First-principles data

When Ru2P in Pnma is calculated with r2SCAN, the unscreened Drude plasma frequency ħω_p is 2.32 eV, the smallest principal Drude plasma energy ħω_p is 2.06 eV, the solar absorptivity of the opaque material is 42 %, the light transmittance τ_v of a 10 nm layer is 16 %, the width of the hyperbolic region is 0.00 eV and the average imaginary part of the interband relative permittivity (800–2500 nm) is 39.
When Ti3Cu in P4/mmm is calculated with r2SCAN, the unscreened Drude plasma frequency ħω_p is 3.04 eV, the smallest principal Drude plasma energy ħω_p is 2.77 eV, the energy of the lowest-lying plasmon is 16.48 eV, the −ε′/ε″ (633 nm) is 0.56, the solar absorptivity of the opaque material is 38 % and the light transmittance τ_v of a 10 nm layer is 28 %.
We ran r2SCAN on rhombohedral YPt₄CuAl₂ in R3̄m and found that its unscreened Drude plasma frequency ħω_p is 4.90 eV, its smallest principal Drude plasma energy ħω_p is 3.20 eV, its energy of the lowest-lying plasmon is 17.35 eV, its −ε′/ε″ (633 nm) is 0.44, its solar absorptivity of the opaque material is 35 % and its light transmittance τ_v of a 10 nm layer is 25 %.
We ran r2SCAN on hexagonal Ti₆Si₂B in P6̄2m and found that its unscreened Drude plasma frequency ħω_p is 2.98 eV, its smallest principal Drude plasma energy ħω_p is 1.85 eV, its energy of the lowest-lying plasmon is 18.58 eV, its −ε′/ε″ (633 nm) is 0.33, its solar absorptivity of the opaque material is 45 % and its light transmittance τ_v of a 10 nm layer is 34 %.
When cubic Mg₂Ni₆C in Fm3̄m is calculated with r2SCAN, the unscreened Drude plasma frequency ħω_p is 2.01 eV, the energy of the lowest-lying plasmon is 14.56 eV, the −ε′/ε″ (633 nm) is 0.44, the solar absorptivity of the opaque material is 38 %, the light transmittance τ_v of a 10 nm layer is 35 % and the average imaginary part of the interband relative permittivity (800–2500 nm) is 62.
When trigonal Mo₃RuBe₈ in P3m1 is calculated with r2SCAN, the unscreened Drude plasma frequency ħω_p is 3.76 eV, the smallest principal Drude plasma energy ħω_p is 3.68 eV, the energy of the lowest-lying plasmon is 21.30 eV, the solar absorptivity of the opaque material is 39 %, the light transmittance τ_v of a 10 nm layer is 16 % and the width of the hyperbolic region is 0.00 eV.
We ran r2SCAN on trigonal TiVGeN in P3̄m1 and found that its unscreened Drude plasma frequency ħω_p is 4.04 eV, its smallest principal Drude plasma energy ħω_p is 3.01 eV, its energy of the lowest-lying plasmon is 16.69 eV, its −ε′/ε″ (633 nm) is 0.07, its solar absorptivity of the opaque material is 40 % and its light transmittance τ_v of a 10 nm layer is 24 %.
When cubic YRh₄Bi in F4̄3m is calculated with r2SCAN, the unscreened Drude plasma frequency ħω_p is 3.69 eV, the energy of the lowest-lying plasmon is 10.54 eV, the −ε′/ε″ (633 nm) is 0.53, the solar absorptivity of the opaque material is 33 %, the light transmittance τ_v of a 10 nm layer is 20 % and the average imaginary part of the interband relative permittivity (800–2500 nm) is 73.